{"formula": "(001)-oriented Br₅CsRb₄ surface", "sg": "I4/mmm, #139", "case": "d_slab = 17.3 Å", "xc": "hybrid DFT (HSE06)", "ionization potential [eV]": 6.57}